Computed values

vdW-DF2 predicts that orthorhombic copper metagermanate (+1% biaxial strain parallel to (001)) (remark: not the ground state) has a total magnetic moment per atom of 0.00 Bohr magnetons per atom. MN15-L predicts that Ni3Ag3O4 (space group R-3m) has a total magnetic moment per atom of 0.50 Bohr magnetons per atom. DFT-LDA gives TaTiCrRu (space group #99) a total magnetic moment per atom of 0.02 Bohr magnetons per atom. PBEsol+SOC gives MnNiPdSe6 (space group #149) (remark: not the ground state) a total magnetic moment per atom of 0.31 Bohr magnetons per atom.